At the MACE-MPA-0 (machine-learned potential) level, Cu10AlSn (P-62m) (remark: without LO-TO splitting) shows a top optical phonon of 272 cm⁻¹.